Calculated properties

crystal & symmetry & theory & electronic permittivity by r2SCAN \\
\hline
Lu2WO6 & P2/c & r2SCAN meta-GGA & 4.66 \\